Computed values

W2MoReS8 in P-6m2 by PBE+D3(BJ) => magnetic moment per atom 0.03 Bohr magnetons per atom
BiCo6InN2 in P4/mmm by DFT (r2SCAN) => magnetic moment per atom 0.63 Bohr magnetons per atom
Mn6PbGaC2 in P4/mmm by DFT (r2SCAN) => magnetic moment per atom 1.82 Bohr magnetons per atom
LuFeSi2 in Pnma by DFT (PBE) => magnetic moment per atom 0.00 Bohr magnetons per atom
MnZnF4 in Cmmm by PBE+U => magnetic moment per atom 0.83 Bohr magnetons per atom
ilmenite TiFeO3 in R-3 by revTPSS => magnetic moment per atom 0.80 Bohr magnetons per atom
CrAsCl in P3m1 by DFT-LDA (remark: not the ground state) => magnetic moment per atom 0.97 Bohr magnetons per atom
CoTa2O6 in P42/mnm, +1.5% uniaxial strain along [100], other dimensions held by DFT (PBEsol) => magnetic moment per atom 0.33 Bohr magnetons per atom
CaNiAs in I41md by DFT (PBE) => magnetic moment per atom 0.00 Bohr magnetons per atom
YMoSe3 in P3m1 by PBE+D3(BJ) => magnetic moment per atom 0.24 Bohr magnetons per atom
RbMnInF6 in Imma by PBE+U => magnetic moment per atom 0.00 Bohr magnetons per atom
KFe2As2 in I4/mmm, +0.5% uniaxial strain along [100] by DFT (r2SCAN) => magnetic moment per atom 0.46 Bohr magnetons per atom